Calculated properties

Formula & Space group & Theory & Result \\
\hline
PbY2Te4 & C2/m, monoclinic & MACE-MPA-0 (machine-learned potential) & shear modulus (Hill average) 15.66 GPa; Young's modulus (Hill average) 40.29 GPa; Poisson's ratio (Hill average) 0.286; longitudinal speed of sound in a polycrystal 3.024 km/s; transverse speed of sound in a polycrystal 1.654 km/s; elastic Debye temperature 164.6 K \\
ZnPtRu2Cu & C2/c, monoclinic & PET-OMAD-S (machine-learned potential) & shear modulus (Hill average) 86.16 GPa; Young's modulus (Hill average) 229.2 GPa; highest zone-centre vibration of the computed cell 252.9 cm⁻¹; energy of mixing from Cu3PtZn and Ru3PtZn in the C2/c structure 105.1 meV/atom; Poisson's ratio (Hill average) 0.330; longitudinal speed of sound in a polycrystal 5.092 km/s \\
TiNi6Si4 & P-6m2, hexagonal & MACE-MPA-0 (machine-learned potential) & shear modulus (Hill average) 66.57 GPa; Young's modulus (Hill average) 176.1 GPa; elastic constant C11 253.1 GPa; elastic constant C12 122.3 GPa; elastic constant C13 137.5 GPa; elastic constant C33 194.4 GPa \\
Al2Ni2Sc & P4/nmm, tetragonal & SevenNet-0 (machine-learned potential) & shear modulus (Hill average) 19.98 GPa; Young's modulus (Hill average) 56.50 GPa; elastic constant C11 123.2 GPa; elastic constant C12 106.5 GPa; elastic constant C13 102.6 GPa; elastic constant C33 119.4 GPa \\